WAl2 (Cmcm) (under an applied pressure of 3 GPa) was studied in PBEsol, where its mean density of states in a window of roughly ±0.2 eV centred on EF equals 0.267 states/eV per atom. Within PBEsol, Ti2TaMoC4 (P2/m) is found to have a mean density of states in a window of roughly ±0.2 eV centred on EF of 0.361 states/eV per atom, an isotropic shear modulus μ (Hill approximation) of 215.4 GPa, a Young's modulus E in the Hill approximation of 524.4 GPa, a Voigt-Reuss-Hill Poisson ratio ν_VRH of 0.217, a longitudinal wave velocity of the polycrystalline aggregate of 8.344 km s⁻¹ and an aggregate shear-wave velocity VS of 5.016 km s⁻¹. Within optB88-vdW, Ga4PAsSb2 (R3m) is found to have a mean density of states in a window of roughly ±0.2 eV centred on EF of 0.038 states/eV per atom. Nb2AlC (R-3m) was studied in HSE06, where its mean density of states in a window of roughly ±0.2 eV centred on EF equals 0.438 states/eV per atom and its Fermi velocity averaged over the Fermi surface equals 5.034 10⁵ m/s.